Simulation summary

When an isolated pair of neutral In and Hg atoms (lowest electronic state found, the interaction energy over the bare nuclei's repulsion) is calculated with scalar-relativistic r²SCAN (remark: not checked against measurements), the interatomic screening function at 0.4 Å separation is 0.0607, the interatomic screening function at 0.45 Å separation is 0.0477, the interatomic screening function at 0.5 Å separation is 0.0383, the interatomic screening function at 0.6 Å separation is 0.0257, the interatomic screening function at 0.7 Å separation is 0.0174 and the interatomic screening function at 0.8 Å separation is 0.0118.
When Ba-doped monoclinic ZrO2 (P21/c) with Ba on 3.12% of cation sites and charge-compensating vacancies on 1.56% of O sites (in-plane cell vectors of the polar phase's (111) plane scaled by +2% biaxial strain, own orientation of lowest energy, one special quasi-random Zr31BaO63 cell) is calculated with r2SCAN (remark: not checked against measurements), the energy relative to the polar orthorhombic Pca2_1 film is -11.6 meV per formula unit.
We ran transition-state theory with Eckart tunneling on CCSD(T)//ωB97X-D3(BJ) on the gas-phase oxidative addition RhCp(CO) + CH3OH → RhH(CH3O)Cp(CO) (remark: the same calculation in ωB97M-V missed its lab check on rates; may be far slower at low pressure; its basis overbinds saddles with such heavy atoms, so the barrier is probably too low) and found that its log10 of the bimolecular rate constant in cm³/(molecule·s) at 100 °C (high-pressure limit) is -14.8, its log10 of the bimolecular rate constant in cm³/(molecule·s) at 200 °C (high-pressure limit) is -14.8, its log10 of the bimolecular rate constant in cm³/(molecule·s) at 300 °C (high-pressure limit) is -14.8 and its log10 of the bimolecular rate constant in cm³/(molecule·s) at 400 °C (high-pressure limit) is -14.8.
When the reactant complex (RC) for the ligand-exchange reaction NbF5 + SiH(CH3)3 → NbHF4 + SiF(CH3)3 in the gas phase (total electron spin 0) is calculated with PBE0-D3(BJ)//ωB97X-D3(BJ) (remark: not checked against measurements), the relative enthalpy at 298 K (vs. separated reactants) is -35.7 kJ/mol.
We ran DD-r²SCAN on a lithium interstitial defect (Li_i) in alpha-quartz silica (spin state with total moment 1 μB for defect charge 0 and 0 μB for defect charge -1) (remark: one charge is never the lowest (negative U)) and found that its E(0/-1) - E_VBM is 8.00 eV and its E_CBM - E(0/-1) is 2.58 eV.
When a carbon interstitial defect (C_i) in β-silicon nitride (total magnetic moment 1 μB for q = -1 and 0 μB for q = -2, metastable configuration at q = -1) is calculated with HISS (remark: this method missed its lab check), the E(-1/-2) - E_VBM is 3.59 eV and the E_CBM - E(-1/-2) is 3.03 eV.
When cobalt disilicide in Fm-3m, No. 225 (C1 (fluorite) structure, fully relaxed tensile deformation in the [210] direction) is calculated with r2SCAN (remark: past the first instability in r2SCAN), the interatomic distance for the most elongated Si–Si neighbor pair under 12.5% tensile strain is 3.020 angstrom, the interatomic distance for the most elongated Si–Si neighbor pair under 15% tensile strain is 3.093 angstrom, the interatomic distance for the most elongated Si–Si neighbor pair under 17.5% tensile strain is 3.168 angstrom, the interatomic distance for the most elongated Si–Si neighbor pair under 20% tensile strain is 3.235 angstrom, the interatomic distance for the most elongated Si–Si neighbor pair under 22.5% tensile strain is 3.300 angstrom and the interatomic distance for the most elongated Si–Si neighbor pair under 25% tensile strain is 3.365 angstrom.
When MoOCl4 adsorbed on a full inhibitor layer of butylphosphonic acid (bound by BuPO3H2 → PC4H10O3* + ½ H2; 5.4 per nm²) on bare W(110) (1.48 nm² cell, gas at 10 Pa) is calculated with transition-state theory on optB88-vdW//r²SCAN+rVV10 (remark: not checked against measurements; each molecule is taken to wait as the bound ion; the adsorbed precursor is ionized, so this holds only at about one per cell; with estimated vibrations), the log10(equilibrium coverage) of the molecularly adsorbed species at 400 °C, as a fraction of sites and with reactions neglected is 0.0.